Calculated properties

| compound | system | functional | remark | Fermi level, counted upwards from the conduction band minimum, at which the ion takes two electrons and parts into a neutral O vacancy and a distant ion (charge +1) [eV] |
|---|---|---|---|---|
| F_O in a-Ga2O3 | at an O site originally bonded to Ga at 1.81 Å, Ga at 1.87 Å, Ga at 1.92 Å | DD-PBE0 | a learned potential made the glass; not checked against measurements; one site in one model | -0.56 |
| F on O's site in amorphous InGaZnO4 of low density (4.75 g/cm³) | mean over sites | HSE06 | a learned potential made the glass; not checked against measurements | 0.25 |